DFT results

1. C$_{6}$H$_{4}$BrHgNO$_{2}$ (space group C2/c): r2SCAN+rVV10 C 2p electron count per atom (filled states) 2.6, band center ε_2p − E$_{VBM}$ of occupied C states -5.03 eV, O 2p electron count per atom (filled states) 4.7, band center ε_2p − E$_{VBM}$ of occupied O states -2.80 eV, Br 4p electron count per atom (filled states) 5.5, band center ε_4p − E$_{VBM}$ of occupied Br states -1.48 eV
2. AlGa$_{2}$InSe$_{6}$ (space group C2/c): r2SCAN+rVV10 Al 3p electron count per atom (filled states) 1.7, Se 4p electron count per atom (filled states) 4.5, band center ε_4p − E$_{VBM}$ of occupied Se states -2.72 eV
3. ZnMn3O(PO4)3 (space group P21/m): r2SCAN+U O 2p electron count per atom (filled states) 5.1, band center ε_2p − E$_{VBM}$ of occupied O states -4.07 eV
4. OsK$_{2}$O$_{4}$ (space group C2/m): r2SCAN K 3p electron count per atom (filled states) 6.0, band center ε_3p − E$_{VBM}$ of occupied K states -13.90 eV, Os 5d electron count per atom (filled states) 5.1, band center ε_5d − E$_{VBM}$ of occupied Os states -6.20 eV, O 2p electron count per atom (filled states) 4.9, band center ε_2p − E$_{VBM}$ of occupied O states -4.66 eV
5. AlIn$_{3}$Au$_{2}$ (space group P$\bar{4}$m2): r2SCAN Al 3p electron count per atom (filled states) 2.1, DOS-weighted average of E − E$_{F}$ over occupied Al 3p states -3.68 eV
6. Y2Ni3PtGa4 (space group P-4m2): r2SCAN Y 4d electron count per atom (filled states) 2.0, DOS-weighted average of E − E$_{F}$ over occupied Y 4d states -2.57 eV, Ni 3d electron count per atom (filled states) 8.9, DOS-weighted average of E − E$_{F}$ over occupied Ni 3d states -1.88 eV, Pt 5d electron count per atom (filled states) 8.9, DOS-weighted average of E − E$_{F}$ over occupied Pt 5d states -3.86 eV
7. GaAgTeSe (space group Cc): r2SCAN+rVV10 Ag 4d electron count per atom (filled states) 9.9, band center ε_4d − E$_{VBM}$ of occupied Ag states -3.68 eV, Ga 4s electron count per atom (filled states) 1.1, band center ε_4s − E$_{VBM}$ of occupied Ga states -7.41 eV, Ga 4p electron count per atom (filled states) 1.8, Te 5s electron count per atom (filled states) 1.7
8. Sr2AgSbO6 (space group P21/c): r2SCAN O 2p electron count per atom (filled states) 5.1, band center ε_2p − E$_{VBM}$ of occupied O states -1.83 eV